A substitutional Ge impurity at the As site in AsLiSe2 (space group Cc) was studied in DFT-HSE06, where its (+1/0) defect level above the top of the valence band equals 0.48 eV, its (+1/0) defect level below the bottom of the conduction band equals 0.80 eV, its (0/-1) defect level above the top of the valence band equals 0.65 eV and its (0/-1) defect level below the bottom of the conduction band equals 0.63 eV.

A substitutional Y impurity at the Sr site in AsLaSeSr (space group R3m) was studied in r2SCAN+rVV10 with HSE06 band edges, where its (+1/0) defect level above the top of the valence band equals 1.35 eV and its (+1/0) defect level below the bottom of the conduction band equals 0.02 eV.